Computed values

We ran phonons alone in r2SCAN, at 300 K on Sc3N2S (space group P63/mmc) and found that its electron MFP at 300 K (r²SCAN, incl. SOC correction if any) is 12.8 nm and its phonon-limited electrical resistivity at 300 K is 17.53 uOhm cm.

When tetragonal ScZr4N4 (space group No. 87) is calculated with phonons alone in r2SCAN, at 300 K, the electron MFP at 300 K (r²SCAN, incl. SOC correction if any) is 5.0 nm and the r2SCAN electron-phonon resistivity at 300 K, SOC-corrected where applicable is 34.95 uOhm cm.